DFT results

We ran DFT-HSE06 on a missing oxygen atom with 2 added hydrogen atoms near the Si(001)/Si4O5N2 interface (depth in a-Si4O5N2 = 1.5 Å, relative to interface 1) (remark: one site in one model; not checked against measurements) and found that its binding energy (positive if bound) relative to 2 separate atoms of interstitial H 4.3 Å into the amorphous Si4O5N2 (Fermi level at the VBM of Si) is 1.36 eV, its binding energy (positive if bound) relative to 2 separate atoms of interstitial H 4.3 Å into the amorphous Si4O5N2 (Fermi level at mid-gap of Si) is 2.49 eV and its binding energy (positive if bound) relative to 2 separate atoms of interstitial H 4.3 Å into the amorphous Si4O5N2 (Fermi level at the CBM of Si) is 1.73 eV.